Calculated properties

bixbyite In2O3 [Ia-3], Br on O's site
functional: r2SCAN meta-GGA
nearest-neighbor Br-In distance (charge state +1): 2.46 Å
bromine displacement from the lattice site in the +1 charge state: 0.38 Å